rhombohedral perovskite LaAlO3, aluminum–oxygen divacancy (V_Al–V_O), lowest-energy configuration for each charge state / hybrid DFT (HSE06) (remark: rough, as the host's stress is far from linear; not checked against measurements) / relaxation volume (charge -2, Fermi level at the valence band top): 5.1 Å³ / relaxation volume (charge -2, Fermi level at the conduction band bottom): 8.0 Å³
amorphous In-Ga-Zn oxide (In:Ga:Zn = 2:3:1), O atom (bonded to 4 In at 2.13 to 2.28 Å), defect-free, quenched sample 2 / HSE06 on r²SCAN geometries (remark: such values missed their lab check; a learned potential made the glass) / quadrupole coupling C_Q of ¹⁷O: 4.42 MHz
CHFCl2 → CHCl2 + F (gas phase) / CCSD(T)//ωB97X-D3(BJ) (remark: not checked against measurements) / bond dissociation energy at 0 K: 4.62 eV
bare NiAl(110), Al atom (bonded to 3 C, and to 2 Ni and Al of the surface) of intact adsorbed AlMe3, coverage 1.08 per nm² / PBEsol ΔSCF on r²SCAN+rVV10 geometries (remark: not checked against measurements) / core-level Al 2p3/2 binding-energy shift (relative to Al bonded to 3 C in gaseous AlMe3, after adding the adsorbate-free surface's work function): -2.14 eV
Al0.25Ga0.75N grown pseudomorphically on GaN(0001), Al atom (bonded to 4 N at 1.85 to 2.13 Å; 2.0 Å from the defect's centre; 0.7 Å into the Al0.25Ga0.75N from the interface at the Ga face (0001) of GaN) at interstitial H (charge +1; 2.7 Å into the Al0.25Ga0.75N from the interface at the Ga face (0001) of GaN) in a stack / HSE06 ΔSCF (remark: atoms' shifts narrowly missed their lab check; one small model of the interface; the alloy is an ordered stand-in; the frozen core made Al's shifts 12% off in test molecules) / core-level Al 2p binding-energy shift (relative to the mean line inside the Al0.25Ga0.75N without the defect): 1.04 eV
As1 Nb1 [I41md, #109], free-standing 2.36 nm thick (001) film, 16-atomic-layer slab, asymmetrically terminated, topmost layer Nb / DFT (r2SCAN) (remark: magnetic here, unlike the bulk, perhaps spuriously) / largest atomic magnetic moment: 1.23 μB / lowest atomic magnetic moment (negative if opposed to the largest): -0.05 μB / net sum of the atomic magnetic moments (per 16-atom cell): 1.24 μB
SiH3SiH2SiH2(ads) → SiH3SiH2(ads) + SiH2(ads) on Si-terminated t-MoSi2(112) / r²SCAN+rVV10//rev-vdW-DF2 (remark: not checked against measurements) / reaction energy (each species adsorbed separately): -0.60 eV
Co(CO)3(NO) on amorphous HfO2 with 6.7 OH/nm², molecular adsorbate, areal density 0.84 nm⁻² / r²SCAN+rVV10 (remark: one small patch, and a learned potential made the glass) / shortest bond from adsorbate O to surface Hf: 2.73 Å / shortest hydrogen bond (O-H···O, from the surface's H to the acceptor): 2.22 Å / largest change in Co-C bond length on adsorption: -0.014 Å / largest change in Co-N bond length on adsorption: 0.012 Å